Calculations on trigonal PbAs$_2$O$_6$ (P$\bar{3}$1m, #162) with HSE yield a computed minimum direct energy gap of 3.971 eV.
Calculations on tetragonal AgInS$_2$ (P$\bar{4}$m2, #115) with r²SCAN yield a lowest optical phonon frequency at Γ (imaginary shown as negative) of 39.51 cm-1.